crystal & case & theory & remark & result \\
\hline
I-substituted H:Si(100)-(2×1) (5.1 I/nm² replacing H, originally one H per dimer atom) & recoil ejection of SiI from the surface, surface-normal impulse toward the vacuum on all of SiI, linked to the slab by 3 Si–Si bonds, its Si located 2.35 Å below the uppermost atom, 1.18 nm² cell at 0 K & r2SCAN & Bader's method divides the host's own bonds unreliably & Bader charge of the kicked Si (before the kick) 0.51 e; mean Bader charge of the Si bonded to it (before the kick) 0.13 e \\
4H-SiC(0001), with one OH on each top Si atom & recoil ejection of Si(OH) from the surface, outward momentum normal to the surface imparted to the entire Si(OH) moiety, attached via 3 Si–C bonds with its Si lying 2.06 Å beneath the topmost atom, 0.98 nm² simulation cell, 0 K & r2SCAN & Bader's method divides the host's own bonds unreliably & Bader charge of the kicked Si (before the kick) 2.86 e; mean Bader charge of the C bonded to it (before the kick) -2.74 e \\